Simulation summary

ferroelectric orthorhombic HfO2, Ti-on-Hf substitution (TiHf), charge -2, spin 1, about C1 symmetry, nucleus: Hf with 7 O at 2.06 to 2.22 Å, 3.45 Å from the atom with the most spin
functional: HSE
remark: the electron may be partly the host's own
integrated spin magnetization in the atom's Voronoi volume: 0.007 electrons
N_d↑ − N_d↓ in the atom's PAW sphere: 0.006 electrons